DFT results

## SrCa2SnS4 (R-3m)
HSE06 results
theoretical band gap: 2.38 eV

## BiBrCaO<sub>2</sub> (I4mm, No. 107)
optB86b-vdW results
net magnetic moment: 0.00 μB per atom

## OsPV (Pnma, No. 62), spin-unpolarized
r2SCAN results
bulk modulus: 273 GPa

## CaCu<sub>2</sub>Sr (Amm2, No. 38)
r2SCAN results
net magnetic moment: 0.00 μB per atom

## Cl<sub>2</sub>Mn<sub>2</sub>PtS<sub>3</sub> (P-3m1, No. 164)
r²SCAN+rVV10 results
formation energy: -1.05 eV per atom

## Ge4P3H7 (R3)
r2SCAN results
energy above competing phases: 75 meV/atom

## cobalt chloride (CoCl<sub>2</sub>) (Fd-3m, No. 227)
r²SCAN+U results
net magnetic moment: 1.00 μB per atom

## AlH<sub>5</sub>K<sub>2</sub>Na (Cm, No. 8)
r2SCAN results
volume: 14.8 Å³ per atom

## As<sub>2</sub>K<sub>2</sub>S<sub>6</sub>Sn (P-3, No. 147)
r2SCAN results
electronic permittivity by r2SCAN: 5.64

## AsCo<sub>2</sub>FO<sub>4</sub> (I4<sub>1</sub>/amd, No. 141)
r²SCAN+U+rVV10 results
net magnetic moment: 0.00 μB per atom

## LiTiCl3 (C222)
r²SCAN+U+rVV10 results
density: 2.59 g/cm³
energy above competing phases: 28 meV/atom

## I<sub>8</sub>Mn<sub>3</sub>Na<sub>2</sub> (R-3m, No. 166)
r²SCAN+U+rVV10 results
volume: 35.4 Å³ per atom

## NaCuMnTe2 (P-6m2)
r2SCAN results
net magnetic moment: 0.00 μB per atom

## δ-aluminum oxyhydroxide (Pmn2<sub>1</sub>, No. 31)
PBE results
theoretical band gap: 5.65 eV

## FeSi-type SbZr
r2SCAN results
formation energy: -0.81 eV per atom

## Mo<sub>3</sub>RbTe<sub>3</sub> (P6<sub>3</sub>/m, No. 176)
r²SCAN+rVV10 results
bulk modulus: 34 GPa

## C<sub>2</sub>TiW (P6<sub>3</sub>/mmc, No. 194), compare: mixture
PBE results
volume in PBE: 10.19 Å³ per atom
formation energy in PBE: -0.513 eV per atom

## GaMn<sub>3</sub>NiZn (P3m1, No. 156)
PBE results
net magnetic moment: 0.00 μB per atom

## C<sub>3</sub>La<sub>2</sub>N<sub>6</sub> (R-3c, No. 167)
r²SCAN+rVV10 results
bulk modulus: 70 GPa

## orthorhombic potassium niobate
an optimally tuned hybrid (PBE-based, with a spin-orbit correction) results
theoretical excess of the least direct gap over the band gap, by the optimally tuned hybrid: 0.92 eV

## cubic antiperovskite BiCa<sub>3</sub>N
PBE results
formation energy: -1.02 eV per atom

## BaF<sub>6</sub>Mg<sub>2</sub> (P6<sub>3</sub>/mcm, No. 193)
r2SCAN results
bulk modulus: 66 GPa

## SrPt2Ge (Cmcm)
PBE results
density: 10.63 g/cm³
cohesive energy: 4.80 eV/atom
states at Fermi level: 0.45 per eV per atom

## Y4MnCr3O14 (R-3m)
r²SCAN+U results
volume: 11.2 Å³ per atom

## AgAl<sub>4</sub>InSe<sub>8</sub> (C2, No. 5)
HSEsol results
theoretical band gap: 1.75 eV

## Mg4Ag3 (P63/m)
r2SCAN results
net magnetic moment: 0.00 μB per atom

## CuNi2O2(BO3) (P2/m)
r2SCAN results
largest atomic moment: 1.66 μB
magnetisation: 0.26 T
size of the spin polarisation at Fermi level: 61 %
lead of parallel spins over the best other order: -18 meV per magnetic atom

## O<sub>4</sub>TaV (P2<sub>1</sub>/c, No. 14)
r²SCAN+rVV10 results
largest atomic moment: 1.51 μB
magnetisation: 0.00 T
lead of parallel spins over the best other order: -5 meV per magnetic atom

## BaPt5Sb3 (Cmcm)
r2SCAN results
density: 12.48 g/cm³
energy above competing phases: 32 meV/atom
cohesive energy: 4.84 eV/atom
states at Fermi level: 0.33 per eV per atom

## GdAg2 (Imma)
r2SCAN results
shear modulus: 20 GPa
Young's modulus: 54 GPa

## RbMnF4 (P21/c)
HSE06 results
theoretical least direct gap: 3.87 eV

## B<sub>2</sub>Ni<sub>2</sub>Sc (C2/c, No. 15)
r2SCAN results
formation energy: -0.58 eV per atom